{"compound": "tetragonal gold chloride AuCl", "space_group": "I4_1/amd", "method": "PBEsol", "remark": "without LO-TO splitting", "highest zone-center phonon frequency [cm⁻¹]": 334}
{"compound": "orthorhombic intermetallic ZrAuCuSn", "space_group": "Pmmm", "method": "PBEsol", "remark": "without LO-TO splitting", "highest zone-center phonon frequency [cm⁻¹]": 227}
{"compound": "Heusler MnRh2Sn", "space_group": "Fm-3m", "method": "PBEsol", "remark": "without LO-TO splitting", "highest zone-center phonon frequency [cm⁻¹]": 215}
{"compound": "rhombohedral Ga1 In3 P1 Sb3", "space_group": "R3m", "system": "at 1 GPa", "method": "r²SCAN", "remark": "without LO-TO splitting", "highest zone-center phonon frequency [cm⁻¹]": 308}
{"compound": "Ti7MnGe4", "space_group": "C2/m", "system": "-0.8% biaxial strain in the (001) plane", "method": "r²SCAN", "remark": "without LO-TO splitting", "highest zone-center phonon frequency [cm⁻¹]": 374}
{"compound": "trigonal lithium scandium arsenide Li3ScAs2", "space_group": "P-3m1", "system": "on the lattice of Li3GdAs2", "method": "PBEsol", "remark": "without LO-TO splitting", "highest zone-center phonon frequency [cm⁻¹]": 433}
{"compound": "orthorhombic As3 Ga4 N1", "space_group": "Amm2", "method": "r²SCAN", "remark": "without LO-TO splitting", "highest zone-center phonon frequency [cm⁻¹]": 485}
{"compound": "KInRuH6", "space_group": "P312", "method": "HSE06", "remark": "without LO-TO splitting", "highest zone-center phonon frequency [cm⁻¹]": 1950}
{"compound": "tetragonal Ba2 Bi1 F2 Sb1 Zn2", "space_group": "P4mm", "method": "vdW-DF-cx", "remark": "without LO-TO splitting", "highest zone-center phonon frequency [cm⁻¹]": 249}
{"compound": "Rh2CuInB", "space_group": "P4/mmm", "method": "PBEsol", "remark": "without LO-TO splitting", "highest zone-center phonon frequency [cm⁻¹]": 599}
{"compound": "orthorhombic intermetallic Ni5AuSn2", "space_group": "Amm2", "method": "PBEsol", "remark": "without LO-TO splitting", "highest zone-center phonon frequency [cm⁻¹]": 243}
{"compound": "rhombohedral Al3 As5 B2", "space_group": "R3m", "system": "-2.4% biaxial strain in the (10-10) plane", "method": "PBEsol", "remark": "without LO-TO splitting", "highest zone-center phonon frequency [cm⁻¹]": 680}
{"compound": "tetragonal calcium scandium tantalum oxide Ca2ScTaO6", "space_group": "P4/mmm", "method": "PBEsol", "remark": "without LO-TO splitting", "highest zone-center phonon frequency [cm⁻¹]": 882}
{"compound": "KScHf2O6", "space_group": "Imm2", "method": "PBEsol", "remark": "without LO-TO splitting", "highest zone-center phonon frequency [cm⁻¹]": 802}
{"compound": "tetragonal Cl1 H1 Tl1", "space_group": "I4/mmm", "method": "LDA", "remark": "without LO-TO splitting", "highest zone-center phonon frequency [cm⁻¹]": 4118}
{"compound": "Mo3GeSi2", "space_group": "P4/mmm", "method": "PBEsol", "remark": "without LO-TO splitting", "highest zone-center phonon frequency [cm⁻¹]": 284}
{"compound": "tetragonal Nb1 P1 Si1", "space_group": "P4/nmm", "method": "r²SCAN", "remark": "without LO-TO splitting", "highest zone-center phonon frequency [cm⁻¹]": 458}
{"compound": "rhombohedral magnesium cadmium selenide MgCd4Se5", "space_group": "R3m", "system": "+1.2% biaxial strain in the (0001) plane", "method": "PET-OMAD-S (machine-learned potential)", "remark": "without LO-TO splitting", "highest zone-center phonon frequency [cm⁻¹]": 284}
{"compound": "rock-salt HfC", "space_group": "Fm-3m", "system": "+1% uniaxial strain along [110]", "method": "PBEsol", "remark": "without LO-TO splitting", "highest zone-center phonon frequency [cm⁻¹]": 458}
{"compound": "cubic intermetallic HfRuRhIn", "space_group": "F-43m", "method": "HSE06", "remark": "without LO-TO splitting", "highest zone-center phonon frequency [cm⁻¹]": 207}
{"compound": "hexagonal YSi2", "method": "PBEsol", "remark": "without LO-TO splitting", "highest zone-center phonon frequency [cm⁻¹]": 417}
{"compound": "trigonal intermetallic Ir7Rh2", "space_group": "P-31m", "method": "PBEsol", "remark": "without LO-TO splitting", "highest zone-center phonon frequency [cm⁻¹]": 218}
{"compound": "monoclinic P1 Ru1 Se1", "space_group": "P2_1/c", "system": "+2.25% biaxial strain in the (001) plane, other dimensions held", "method": "PET-OMat-S (machine-learned potential)", "remark": "without LO-TO splitting", "highest zone-center phonon frequency [cm⁻¹]": 347}
{"compound": "trigonal sodium rubidium zinc sulfide NaRbZnS2", "space_group": "P3m1", "method": "BEEF-vdW", "remark": "without LO-TO splitting", "highest zone-center phonon frequency [cm⁻¹]": 294}